TiPt3S3Se5 in #6
functional: rVV10
E_f: -0.56 eV/atom